Calculations on Ta₅Mo₂ (space group I4/mmm) with r²SCAN yield a flat-surface solar absorptance of 35 %, a localized surface plasmon resonance quality factor −ε_1/ε_2 at 633 nm of 0.00, a R(633 nm) of 51 %, a visible light transmittance of a film 10 nm thick of 24 %, a variation of reflectance R with polarisation at 633 nm of 0 points and a second-highest principal plasma energy divided by the highest of 1.
With r²SCAN, we obtain for LuNiCd5 (space group Cmcm) a calculated E_g of 0.0 eV.
Calculations on CsV₃O₆(SeO₃)₂ (space group P6₃) with r²SCAN (remark: without LO-TO splitting) yield a highest Γ-point phonon frequency of 974 1/cm.
With r2SCAN, from the Fermi surface, we obtain for YReC₂ (space group P6₃/mmc) an average plasma frequency of 2.63 eV.